DFT results

| crystal | system | functional | remark | segregation energy at the preferred site with respect to the substitutional position in bulk Mo (negative = exothermic) [eV] |
|---|---|---|---|---|
| scandium at the Σ5 (310)[001] symmetric tilt grain boundary in bcc molybdenum | one solute atom per 0.78 nm² | DFT-r2SCAN | this method missed its lab check | -0.34 |